Simulation summary

We ran rev-vdW-DF2 on the band of the skeletal bend at CH bonded to two C and Rh (mixed with the antisymmetric Rh-C stretch of CH bonded to two C and Rh; Rh-C stretch of CH bonded to two C and Rh; the 3rd highest in wavenumber of 3 such; one mode per cell) at the reacting site after the step RuCp2 → Ru(C5H5)* + C5H5* on clean (111) surface of rhodium (1.0 nm² surface cell) (remark: such values missed their lab check in r2SCAN+rVV10; the product may have lower forms) and found that its ν̃_harm is 390 cm⁻¹. When the band of the Hf-O stretch of OH bonded to Hf (mixed with the motion of the slab's own bonds; 3 modes per cell) at the reacting site before the step O-H* + O-Hf(OH)3* → (O)2Hf(OH)2* + H2O (earlier: HfCl4 binds at O-H and loses Cl as HCl, then H2O replaces the grafted group's Cl with OH, releasing HCl (three times)) on hydroxylated α-Al2O3(0001) (15.3 bridging OH/nm²) (1.4 nm² surface cell) is calculated with r²SCAN+rVV10 (remark: such values missed their lab check in r2SCAN+rVV10; less sure, as it couples to atoms that were held), the intensity-weighted harmonic frequency ΣI_iω_i/ΣI_i is 592 cm⁻¹ and the vibrational wavenumber in the harmonic approximation with hydrogen exchanged for deuterium is 553 cm⁻¹.